{"compound": "trigonal lead mercury telluride PbHgTe2", "space_group": "P3m1, #156", "system": "two-dimensional structure, 1 layer", "method": "r²SCAN+D3(BJ)", "mean distance to the nearest neighbour [Å]": 2.889, "height between the outermost atoms [Å]": 5.368, "lattice constant a [Å]": 4.551}
{"compound": "rhombohedral zirconium tin sulfide ZrSn3S8", "space_group": "R-3m, #166", "system": "Sb-for-S substitution (next to 2 Sn and 1 Zr), 3.12% Sb", "method": "SCAN", "calculated widest gap near the Fermi level [eV]": 0.355, "calculated gap between filled and empty levels [eV]": 0.355}